[r2SCAN] Ir15Ta3Er2 (P4/mmm), (115) surface plane: surface energy σ = 2.6 J/m2
[r2SCAN] Be3Ni2Zr (Cmmm), (001) surface plane, treated as non-magnetic: surface energy σ = 2.4 J/m2
[r2SCAN] Ga3AgLu2 (P3m1), (01-13) surface plane: surface energy σ = 1.4 J/m2
[r2SCAN] SnGa4ZnBeGeP8 (P-42_1m), (110) surface plane: surface energy σ = 0.9 J/m2
[r2SCAN] Zr3MgO (Pm-3m), (111) surface plane: surface energy σ = 1.5 J/m2
[r2SCAN+rVV10] InTe (Fm-3m), (210) surface: surface energy σ = 0.5 J/m2
[r2SCAN] In2Sc6N (Fm-3m), (331) surface plane: surface energy σ = 1.4 J/m2
[PBEsol] NiCo (Pmma), (011) surface plane: surface energy σ = 2.6 J/m2
[PBEsol] Y3NiRh2Al3 (P-62m), (11-21) surface, no spin: surface energy σ = 1.5 J/m2
[r2SCAN] Ir2ErCa (P4/mmm), (100) surface plane: surface energy σ = 1.6 J/m2
[r2SCAN] CoHf6GeSb (P-6), (12-30) surface plane, treated as non-magnetic: surface energy σ = 1.9 J/m2
[r2SCAN] Be3Rh2Co2Si (P-4m2), (112) surface plane, treated as non-magnetic: surface energy σ = 2.6 J/m2
[r2SCAN] SnInPd (Fmmm), (101) surface plane: surface energy σ = 0.7 J/m2
[PBEsol] Zr3P (Pnma), (021) surface plane: surface energy σ = 2.0 J/m2
[r2SCAN] Hf2BSb (P6_3/mmc), (10-10) surface plane (remark: perhaps lowered by a distortion): surface energy σ = 1.5 J/m2
[r2SCAN] ordered CaMgHf1.5Zr0.5O6 (P4_1), (102) surface plane: surface energy σ = 1.6 J/m2